When MgPt4Sn [F-43m] is calculated with SevenNet-0 (machine-learned potential), the enthalpy of formation is -0.44 eV/atom.

We ran PBE on W2Mo2SSe7 [P3m1, no. 156] (remark: doubtful: it includes the strain energy of another functional's geometry) and found that its enthalpy of formation is -0.61 eV/atom.

When Ag2CoSn [F-43m, no. 216] is calculated with optB88-vdW (remark: doubtful: it includes the strain energy of another functional's geometry), the enthalpy of formation is 0.30 eV/atom.

When ordered HgSe0.4Te0.6 [Cm, no. 8] is calculated with r²SCAN+D4 (remark: doubtful: it includes the strain energy of another functional's geometry), the enthalpy of formation is -0.19 eV/atom.

When ReSTe [P-6m2, no. 187] is calculated with LDA (remark: doubtful: it includes the strain energy of another functional's geometry), the enthalpy of formation is -0.10 eV/atom.

When W2Zr2Se7Te [P3m1] is calculated with r²SCAN+rVV10 (remark: doubtful: it includes the strain energy of another functional's geometry), the enthalpy of formation is -0.86 eV/atom.

We ran SevenNet-l3i5 (machine-learned potential) on La2Ti2O7 [Cmc21, no. 36] and found that its enthalpy of formation is -3.34 eV/atom.

We ran SCAN on Sn2Si2CGe3 [R3m] (remark: doubtful: it includes the strain energy of another functional's geometry) and found that its enthalpy of formation is 0.52 eV/atom.

We ran optB88-vdW on Mo3CB2 [Amm2, no. 38] and found that its enthalpy of formation is -0.07 eV/atom.

When Pd3Bi2CuSn2 [Pmm2, no. 25] is calculated with MACE-MPA-0 (machine-learned potential), the enthalpy of formation is -0.16 eV/atom.

We ran PBE on MgSnZn4O6 [P3m1, no. 156] and found that its enthalpy of formation is -1.53 eV/atom.

We ran PBEsol on SrZn3O4 [R-3m, no. 166] and found that its enthalpy of formation is -1.63 eV/atom.